compound, symmetry, system, theory, remark, result
wurtzite ZnO, P63mc, "C on O's site, charge +1, spin 3/2, about C3v symmetry, nucleus: Zn with 4 O at 1.96 to 1.98 Å, 3.8 Å from the atom with the most spin, mean of 3 alike", r²SCAN on HSE06 geometries, this charge is never the stable one, ⁶⁷Zn quadrupolar coupling constant C_Q -2.55 MHz; ∫(ρ↑ − ρ↓) dV over the atom's Voronoi cell -0.001 electrons
TaF4(OH)(H2O) + HF = TaF5(H2O)2 (aqueous), -, -, PBE0-D3(BJ)/SMD//B3LYP-D4 with no outer waters, "not checked against measurements, and ωB97M-V/SMD's mean absolute error on binding constants is 8.1 log units", log_10 K (25 °C) -0.2
N2O on hydroxylated monoclinic HfO2(-111) with 2.3 terminal and 2.3 bridging OH per nm², -, "intact molecule, surface coverage 0.76 nm^-2", rev-vdW-DF2//r²SCAN+rVV10, not checked against measurements, adsorbate binding energy E_b (more negative = stronger binding) -0.46 eV
wurtzite gallium(III) nitride, -, "interstitial W atom, in the lowest-lying minimum on its diffusion path", r²SCAN, a rival form or path lies close; not checked against measurements, "ΔV_rel (q = +2, E_F = E_V) 23.5 Å3; relaxation volume in charge state +2 with the Fermi level at the conduction band minimum 35.0 Å3"
"TiO2:Zn (anatase, 1 Zn_Ti and 1 Zn_int in 8 formula units)", -, "most favorable arrangement found, P1 symmetry, no external stress", r²SCAN+rVV10, not checked against measurements, fraction of O character at the top of the valence band 0.91; fraction of Zn character at the top of the valence band 0.05; fractional contribution of titanium to the conduction band edge 0.94; fractional contribution of oxygen to the conduction band edge 0.05
Al(CH3CH(CH2)CH3)F2(ad) dissociation to Al(CH3CH(CH2)CH3)F(ad) + F(ad) over Al3Ti(110) (Al termination), -, -, RPBE//rev-vdW-DF2, this method puts whole depositions too far uphill, reaction energy at infinite separation of the adsorbed species 0.40 eV
monoclinic ordered In0.125Al0.875N, Cm, "interstitial Cl atom, ordered compound, μ_i set to the pure elements", HSE, a lower state may be missing; not converged with the cell's size; not checked against measurements, energy of defect formation with the Fermi level at the gap centre 5.20 eV; preferred defect charge q with the electron chemical potential at mid-gap 1 e; formation energy E_f of the defect with charge +1 for a Fermi level at the top of the valence band 2.93 eV; formation energy E_f of the defect with charge 0 for a Fermi level at the top of the valence band 5.98 eV; formation energy E_f of the defect with charge -1 for a Fermi level at the top of the valence band 9.12 eV
otherwise clean (2×1)-Si(001) with a lone Ge atom right below the active site, -, "reaction SiH2* → SiH* + H* (decomposition of an adsorbed fragment; the group's H moves to a surface Si atom that is bonded to its site) bridging neighbouring atoms of two dimers in one row (Si and Si), surface cell area 2.36 nm²", r²SCAN+rVV10, not checked against measurements, reaction energy into the product at the optimal site identified -0.44 eV
V_O near the Al2O3/Al0.25Ga0.75N(0001) interface, -, "0.8 Å into the amorphous Al2O3 from interface 1, the Ga face, (0001), of Al0.25Ga0.75N against Al2O3, total charge +1, reaction: H in the O vacancy → the vacancy + H on a nearby anion", HSE06 + transition-state theory with a kT/h prefactor, one path at one site in one model; not checked against measurements, log10(k_f/s⁻¹) with zero-point energy correction at 125 °C -11.7; log10(k_f/s⁻¹) with zero-point energy correction at 400 °C -1.4; common logarithm of the zero-point-corrected back-reaction rate in s⁻¹ at 125 °C 6.2; common logarithm of the zero-point-corrected back-reaction rate in s⁻¹ at 400 °C 9.2
amorphous In-Ga-Zn-O (In:Ga:Zn = 3:1:2), -, "O atom (bonded to 3 In and 1 Ga; 3.64 Å from the defect) at an O vacancy (charge 0; the missing O was bonded to 2 In and 1 Ga; nearest metals In at 1.5 Å, In at 1.6 Å, Ga at 2.9 Å, Ga at 3.1 Å and In at 3.4 Å)", r²SCAN, such values missed their lab check; a learned potential made the glass; it may ionize in a larger cell; includes a lasting rearrangement of the glass, C_Q (e²qQ/h) of ¹⁷O 2.47 MHz; η_Q 0.87
clean TiN(100) surface, -, "ordered monolayer of the sulfonic acid C12H26O3S (R-SO3H → RSO3* + ½ H2, R = dodecyl), 3.2 molecules/nm², 2 per cell", rev-vdW-DF2, this kind of calculation missed its lab check, "film thickness from the topmost atom of the uncoated substrate to the topmost atom of the monolayer, ignoring hydrogen 12.1 angstrom"
gas-phase dissociative electron attachment e⁻ + SiMe3Br → SiMe2Br + CH3⁻, -, -, CCSD(T)//ωB97X-D3(BJ), not checked against measurements, reaction threshold energy from thermochemistry at 0 K 3.87 eV
gas-phase Si2H6 activation by Pt(PF3)3 through oxidative addition to yield Pt(SiH3)2(PF3)3, -, -, transition-state theory with Eckart tunneling on r²SCAN-D4//ωB97X-D3(BJ), the same calculation in ωB97M-V missed its lab check on rates; may be far slower at low pressure, log10 of the bimolecular rate constant in cm³/(molecule·s) at 100 °C (high-pressure limit) -16.6; log10 of the bimolecular rate constant in cm³/(molecule·s) at 200 °C (high-pressure limit) -16.2; log10 of the bimolecular rate constant in cm³/(molecule·s) at 300 °C (high-pressure limit) -15.9; log10 of the bimolecular rate constant in cm³/(molecule·s) at 400 °C (high-pressure limit) -15.7
CHOH adsorbed on the N termination of epsilon-TaN(10-11), -, -, rev-vdW-DF2, "this method missed its lab check; some starts fell apart, so it may be short-lived", "ΔE_f (vs. CH4(g), H2O(g), H2(g)) 0.41 eV"
O-deficient site (V_O) with added N close to the a-Al2O3/a-InGaZn4O7 interface, -, "a-Al2O3 side of interface 1, d = 0.7 Å", HSE, one site in one model; includes a wider rearrangement of the stack; not checked against measurements, "N binding energy at fixed charge state q = +1 (free-atom reference, positive = bound) 3.58 eV; N binding energy at fixed charge state q = 0 (free-atom reference, positive = bound) 5.62 eV"
"Be and Si co-doped wurtzite AlN (8.33% and 8.33% of cation sites, respectively)", -, "stress-free, Al40Be4Si4N48 SQS supercell, one configuration", r²SCAN+rVV10, -, "mean Born effective charge of N, ⊥ c -2.52 e; average cc component of the Born effective charge tensor of N -2.68 e"
neutral Si atom interacting with a neutral Zr atom in vacuum, -, "lowest-energy state found, ratio of the interatomic potential to the unscreened nuclear repulsion", scalar-relativistic r²SCAN, not checked against measurements; r2SCAN's free Zr atom has a configuration that isn't the lowest in CCSD(T), interatomic screening function at 0.9 Å separation 0.0186; interatomic screening function at 1 Å separation 0.0136; interatomic screening function at 1.1 Å separation 0.00973; interatomic screening function at 1.2 Å separation 0.00682; interatomic screening function at 1.3 Å separation 0.00469; interatomic screening function at 1.4 Å separation 0.00317
surface reaction cyclo[CH(SiI)CHCHCHCH]* → (C5H5)* + SiI* over the Si-terminated (111) plane of NiSi2, -, -, harmonic transition-state theory on rev-vdW-DF2, this method missed its lab check on barriers, "log10(k_1/s⁻¹), forward step, T = 200 °C 9.1; log10(k_1/s⁻¹), forward step, T = 300 °C 9.9; log10(k_1/s⁻¹), forward step, T = 400 °C 10.6; 300 °C reverse rate constant per site at unit coverages, log10(k/s⁻¹) 9.8"
CH3-capped (101) facet of SiO2 in the α-cristobalite phase with 4.9 Si–CH3 bonds per nm², -, surface Si atom (bonded to 3 O and C; 2.2 Å below the surface's top heavy atom; one of 4 alike), HSE06 ΔSCF on r²SCAN+rVV10 geometries, "its lab check passed, but had no case like this", Si 2p3/2 XPS binding energy on the vacuum scale with single-line experimental calibration 107.04 eV; ΔBE(Si 2p3/2) vs. the substrate peak -0.42 eV
"bare NiSi (010) substrate (Pnma axes, b < a, c)", -, "surface Si atom (bonded to 3 Ni, and to O and Ru of the adsorbate; 0.2 Å above the adsorbate-free surface's top heavy atom) beside reacted RuO4 (split into O3Ru (on Ni and Si) and O (on Si)), at a coverage of 0.89/nm²", r²SCAN ΔSCF on r²SCAN+rVV10 geometries, "its lab check passed, but had no case like this; the thin slab distorts; the surface is metastable, as it has a lower form; other products may be lower", "Si 2p3/2 XPS peak position on a Fermi-referenced binding-energy scale calibrated with one measured line 100.08 eV; ΔBE(Si 2p3/2) vs. the substrate peak 0.52 eV; Si 2p3/2 initial-state shift vs. the substrate line 0.37 eV; Si 2p3/2 XPS shift due to final-state effects, measured from the substrate's own peak 0.15 eV"
ligand-exchange channel of the gas-phase TiCl4 + SiH3N(CH3)2 reaction leading to Ti(N(CH3)2)Cl3 + SiH3Cl, -, -, CCSD(T)//ωB97X-D3(BJ), "not checked against measurements; its basis overbinds saddles with such heavy atoms, so the barrier is probably too low", "ΔH‡ (298 K, singlet path, vs. separated reactants) 30.9 kJ/mol"
neutral Xe atom interacting with a neutral Os atom in vacuum, -, "lowest state identified, atoms colliding head-on, vs. initial relative kinetic energy", scalar-relativistic MP2, "not checked against measurements; lacks spin-orbit coupling, which matters here; less sure, as one determinant describes the pair poorly", minimum internuclear distance at a collision energy of 3 eV 2.134 angstrom
amorphous HfF4, -, "reaction Hf* + 4 F* + SiH4(g) → Hf vacancy + HfHF3(g) + SiH3F(g) at a top Hf atom (originally bonded to 6 F), surface unit cell of 1.39 nm²", r²SCAN+rVV10, this method missed its lab check on which materials etch; one site of one small amorphous model, net reaction energy per atom removed 4.00 eV
bare Ir(111), -, "O atom (bonded to C, and to Ir of the surface; accepting an H bond from O) of intact adsorbed hexafluoroacetylacetone (enol), coverage 0.98 per nm²", PBEsol ΔSCF on r²SCAN+rVV10 geometries, not checked against measurements, "core-level O 1s binding-energy shift (relative to O bonded to C in gaseous Hhfac, after adding the adsorbate-free surface's work function) -2.67 eV"
neutral Mg atom interacting with a neutral Y atom in vacuum, -, "lowest electronic state obtained, classical binary collision, repulsive part of the potential only, energy in the centre-of-mass frame", scalar-relativistic PBE0, not checked against measurements, σ_m at 100 eV 3.77 Å²; σ_m at 300 eV 2.04 Å²; σ_m at 1000 eV 0.988 Å²; σ_m at 3000 eV 0.455 Å²
clean Ru(0001) surface, -, "reaction Hf(OtBu)4 → Hf(OtBu)3* + OtBu* (Hf(OtBu)4 = tetrakis(tert-butoxo)hafnium), 1.57 nm² supercell, gas pressure 10 Pa", transition-state theory on r²SCAN+rVV10, this method missed its lab check on sticking probabilities; a lower path may exist; crowded by its periodic images; the saddle may be that of another motion, "base-10 logarithm of the per-site net rate in s⁻¹ at 150 °C, assuming no competing reactions 4.1; base-10 logarithm of the per-site net rate in s⁻¹ at 250 °C, assuming no competing reactions 4.0; base-10 logarithm of the per-site net rate in s⁻¹ at 350 °C, assuming no competing reactions 3.9; base-10 logarithm of the per-site net rate in s⁻¹ at 450 °C, assuming no competing reactions 3.7"
a-InGaZnO4 obtained at a quenching rate of 3 K ps⁻¹, -, "In atom (bonded to 6 O at 2.14 to 2.29 Å), quenched structure 8, no defects", HSE06 on r²SCAN geometries, "such values missed their lab check, which had only other elements; a learned potential made the glass", nuclear quadrupole interaction constant C_Q(¹¹⁵In) 143 MHz
the gas-phase dissociative electron attachment e⁻ + SnMe3(SiCl3) → SnMe2(SiCl3) + CH3⁻, -, -, ωB97M-V//ωB97X-D3(BJ), not checked against measurements, reaction threshold energy from thermochemistry at 0 K 2.88 eV
180° domain wall of (010) orientation in Hf0.875Ti0.125O2 in its polar orthorhombic Pca2_1 structure, -, "tetragonal pattern carried through the wall, polar layers unshifted, one random solid-solution snapshot, N = 216 sites", r²SCAN on r²SCAN+rVV10 geometries, not checked against measurements, "domain wall formation energy (DWE) 257 mJ/m²; mean barrier for the wall to move one step, held flat (with oxygen staying in its cation tetrahedron) 90 mJ/m²"
Nb_Hf in the TiN(001)/m-HfO2(010)/TiN(001) stack, -, "distance to the outermost electrode plane 3.1 Å, interface 1, in HfO2 (monoclinic), coordination 7 O, sheet density 9.4×10¹³ cm⁻²", LAK, one site in one model; includes another atom's leaving its site, Bader electrons gained by the electrode from the defect -0.05; net Bader charge of the Nb atom 2.53 e
dissociative ionization of gas-phase RuHCl2 by electron impact to give RuCl2⁺ + H + 2e⁻, -, -, CCSD(T)//ωB97X-D3(BJ), not checked against measurements, reaction threshold energy from thermochemistry at 0 K 12.07 eV
B2 ruthenium aluminide, Pm-3m, Li-for-Ru substitution, RPBE, not checked against measurements, "relaxation volume 1.7 Å3; strain derivative of the formation energy under tensile biaxial strain in the (001) plane -22 meV/%; ∂E_form/∂ε for [100] uniaxial loading with free lateral relaxation, tensile strain positive -7 meV/%"